Calculated properties

Compound  Space group  System  Method  Remark  Result  measured
tetragonal Ni2YGeP  #107  As_{Ge}, 1 in 5  MACE-MPA-0 (machine-learned potential)  -  energy of substitution -0.16 eV  -
monoclinic TiHfMoNbO8  #3  -  PBEsol  -  net spin moment 0.22 μB/atom  -
Nb3V  Fm-3m  (110) surface, 6.8 Å film  PBEsol  -  computed VBM–CBM gap 0.00 eV  -
orthorhombic magnesium vanadium oxide (Mg3V2O8)  #64  -  HISS  -  computed largest energy gap near the Fermi level 5.967 eV; computed HOMO-LUMO gap 5.967 eV  optical gap = 3.85 eV (fundamental absorption boundary, optical absorption)
tetragonal calcium cobalt palladium germanide (CaCoPdGe2)  #119  neutral V_{Ge}, 25-atom cell  PBEsol  -  density of electronic states g(E) within roughly 0.4 eV on either side of the Fermi level 0.652 states/eV per atom; spin polarisation near the Fermi level -5.58 %; total spin moment per cell 0.801 Bohr magnetons; maximum local spin moment 0.467 Bohr magnetons  -
monoclinic Cd3O2S  #9  (010) facet, 11.3 Å film  HSE06  -  ionization potential 6.63 eV  -
LaLuSc2O6  Imm2  -  r²SCAN  -  a 5.679 Å; lattice constant b 8.062 Å; unit-cell edge length c 5.582 Å  -
pyroxene-type GaBiO3  -  -  SCAN+rVV10  -  computed largest energy gap near the Fermi level 2.153 eV; computed HOMO-LUMO gap 2.153 eV  -
monoclinic Fe3Co5Ni2 intermetallic  #8  Mn_{Fe} (site 1 of 3), 1 in 9  PBEsol  doubtful  a 15.16 Å; lattice constant b 2.454 Å; unit-cell edge length c 5.864 Å; average bond length at the dopant site (12 nearest neighbors) 2.456 Å; atomic volume change ΔΩ/Ω0 -0.689 %  -
VSn2Se6  P-31m  sheet, 2 layers  PBEsol+DMFT  -  maximum long-time d-shell magnetic moment in the paramagnetic phase 0.416 Bohr magnetons; maximum short-time (τ = 0) d-shell moment 1.873 Bohr magnetons; quasiparticle mass renormalisation 1.276  -
monoclinic NiCu2Sn4 intermetallic  #12  (001) facet, 10.3 Å film  HSE12  -  computed VBM–CBM gap 0.00 eV  -
monoclinic ordered Cd0.5Zn0.5Te  #5  Ag_{Cd} (site 2 of 3), 1 in 9  HSE06  -  energy of substitution 1.56 eV  -